Ag5Zn5Ga2 [C2/m, monoclinic] by DFT (r2SCAN) → electrons per atom (filled shells, Ag 4d) 9.8, band centre from the Fermi level (filled shells, Ag 4d) -5.52 eV, electrons per atom (filled shells, Zn 3d) 10, band centre from the Fermi level (filled shells, Zn 3d) -7.96 eV, electrons per atom (filled shells, Ga 4s) 1.6, band centre from the Fermi level (filled shells, Ga 4s) -6.66 eV
Ag3Ga3Sn [P63/mmc, hexagonal] by DFT (r2SCAN) → electrons per atom (filled shells, Sn 5s) 1.7, band centre from the Fermi level (filled shells, Sn 5s) -7.02 eV, electrons per atom (filled shells, Sn 5p) 2.8, band centre from the Fermi level (filled shells, Sn 5p) -2.94 eV
Mg2ZnMoN4 [I-42m, tetragonal] by DFT (r2SCAN) → electrons per atom (filled shells, Zn 3d) 9.9, band centre from the valence band top (filled shells, Zn 3d) -5.41 eV, electrons per atom (filled shells, Mo 4d) 3.8, band centre from the valence band top (filled shells, Mo 4d) -3.50 eV, electrons per atom (filled shells, N 2p) 4.5, band centre from the valence band top (filled shells, N 2p) -2.13 eV
CsKAu4P2 [I-4m2, tetragonal] by r2SCAN+rVV10 → electrons per atom (filled shells, Cs 5p) 6.0, band centre from the valence band top (filled shells, Cs 5p) -9.32 eV, electrons per atom (filled shells, K 3p) 6.0, band centre from the valence band top (filled shells, K 3p) -15.16 eV, electrons per atom (filled shells, Au 5d) 9.6, band centre from the valence band top (filled shells, Au 5d) -4.19 eV
Y5AgAl4 [P4/mmm] by DFT (r2SCAN) → electrons per atom (filled shells, Y 4d) 2.2, band centre from the Fermi level (filled shells, Y 4d) -2.07 eV, electrons per atom (filled shells, Ag 4d) 9.7, band centre from the Fermi level (filled shells, Ag 4d) -5.13 eV, electrons per atom (filled shells, Al 3p) 2.2, band centre from the Fermi level (filled shells, Al 3p) -2.20 eV
NaTlCa2O4 [Imma, orthorhombic] by DFT (r2SCAN) → electrons per atom (filled shells, Tl 6s) 1.0, band centre from the valence band top (filled shells, Tl 6s) -5.01 eV, electrons per atom (filled shells, Tl 6p) 0.8, band centre from the valence band top (filled shells, Tl 6p) -2.34 eV, electrons per atom (filled shells, O 2p) 5.2, band centre from the valence band top (filled shells, O 2p) -1.24 eV
La4PdC [C2/c, monoclinic] by DFT (r2SCAN) → electrons per atom (filled shells, C 2p) 3.1, band centre from the Fermi level (filled shells, C 2p) -2.00 eV
AgI2 [P-1, triclinic] by r2SCAN+rVV10 → electrons per atom (filled shells, Ag 4d) 9.9, band centre from the valence band top (filled shells, Ag 4d) -3.16 eV, electrons per atom (filled shells, I 5p) 5.2, band centre from the valence band top (filled shells, I 5p) -2.29 eV
La6Au2C [P21/c, monoclinic] by DFT (r2SCAN) → electrons per atom (filled shells, C 2p) 3.0, band centre from the Fermi level (filled shells, C 2p) -2.08 eV
Ba2AuF6 [Cmce] by DFT (r2SCAN) → electrons per atom (filled shells, Ba 5p) 5.9, band centre from the valence band top (filled shells, Ba 5p) -11.18 eV, electrons per atom (filled shells, Au 5d) 9.2, band centre from the valence band top (filled shells, Au 5d) -3.08 eV, electrons per atom (filled shells, F 2p) 5.7, band centre from the valence band top (filled shells, F 2p) -3.89 eV
AgAsSeO6 [P312] by DFT (r2SCAN) → electrons per atom (filled shells, Ag 4d) 9.9, band centre from the valence band top (filled shells, Ag 4d) -1.10 eV, electrons per atom (filled shells, As 4s) 0.7, band centre from the valence band top (filled shells, As 4s) -11.32 eV, electrons per atom (filled shells, As 4p) 1.1, band centre from the valence band top (filled shells, As 4p) -6.99 eV
Sr4Pd4Sn3 [C2/c, monoclinic] by DFT (r2SCAN) → electrons per atom (filled shells, Pd 4d) 9.5, band centre from the Fermi level (filled shells, Pd 4d) -2.98 eV, electrons per atom (filled shells, Sn 5s) 1.6, band centre from the Fermi level (filled shells, Sn 5s) -7.46 eV, electrons per atom (filled shells, Sn 5p) 3.4, band centre from the Fermi level (filled shells, Sn 5p) -2.21 eV